Simulation summary

hexagonal Lu₄Cu₃ZnSn₄ in P6₃/mmc / DFT (r2SCAN) / density: 9.23 g/cm³ / E_compound − E_competing phases: 11 meV/atom / E_coh: 4.21 eV atom⁻¹ / electronic density of states at the Fermi level N(EF): 0.14 per eV per atom
triclinic TaV₃O₁₀ in P1 / r²SCAN+U / density: 5.45 g/cm³ / E_compound − E_competing phases: 67 meV/atom
trigonal NaPrSnS₃ in P3m1 / r²SCAN+rVV10 / density: 4.20 g/cm³ / E_compound − E_competing phases: 55 meV/atom
K3WN3 in Cmcm / DFT (r2SCAN) / density: 4.10 g/cm³ / E_compound − E_competing phases: -43 meV/atom / E_coh: 4.14 eV atom⁻¹
monoclinic Sc₂Ti₂O₇ in Cm / DFT (r2SCAN) / density: 3.65 g/cm³ / E_coh: 6.89 eV atom⁻¹
RaNiO3 in P63/mmc / DFT (r2SCAN) / density: 8.38 g/cm³ / E_compound − E_competing phases: 179 meV/atom / E_coh: 4.65 eV atom⁻¹
rhombohedral CaAgI₃ in R3̄ / DFT (r2SCAN) / density: 4.80 g/cm³ / E_compound − E_competing phases: 45 meV/atom / E_coh: 2.94 eV atom⁻¹
cubic SiOS in I4̄3m / DFT (r2SCAN) / density: 1.71 g/cm³ / E_compound − E_competing phases: 79 meV/atom / E_coh: 5.30 eV atom⁻¹
monoclinic Cu₂NiO₄ in C2/c / r²SCAN+U / density: 6.11 g/cm³ / E_compound − E_competing phases: 143 meV/atom
tetragonal Mg₂ZnGa in I4/mcm / DFT (r2SCAN) / density: 4.16 g/cm³ / E_compound − E_competing phases: 67 meV/atom / E_coh: 2.03 eV atom⁻¹ / electronic density of states at the Fermi level N(EF): 0.36 per eV per atom
rhombohedral Pa₃Rh₃Sb₄ in R3m / DFT (r2SCAN) / density: 9.22 g/cm³ / E_compound − E_competing phases: 275 meV/atom / E_coh: 5.23 eV atom⁻¹
cubic MgNiP in F4̄3m / DFT (r2SCAN) / density: 4.40 g/cm³ / E_coh: 3.73 eV atom⁻¹ / electronic density of states at the Fermi level N(EF): 0.52 per eV per atom
Hg3O(NO3)N in P3m1 / r²SCAN+D4 / density: 8.41 g/cm³ / E_compound − E_competing phases: 221 meV/atom
monoclinic CsTlZrTe₃ in P2₁/c / DFT (r2SCAN) / density: 5.72 g/cm³ / E_compound − E_competing phases: -14 meV/atom / E_coh: 3.57 eV atom⁻¹
cubic IrPTe in P2₁3 / DFT (r2SCAN) / density: 10.45 g/cm³ / E_compound − E_competing phases: 7 meV/atom / E_coh: 4.84 eV atom⁻¹
tetragonal copper dialuminide (CuAl₂) in P4/mmm / r²SCAN+rVV10 / density: 4.27 g/cm³ / E_compound − E_competing phases: 99 meV/atom / E_coh: 3.97 eV atom⁻¹ / electronic density of states at the Fermi level N(EF): 0.23 per eV per atom [experiment: CuAl2 (I4/mcm): density = 4.35 g/cm³]